SrNiF4 (Cmc21) by hybrid DFT (HSE06) => calculated band gap 6.42 eV
Rb4SnO3 (Pbca) by hybrid DFT (HSE06) => calculated band gap 2.98 eV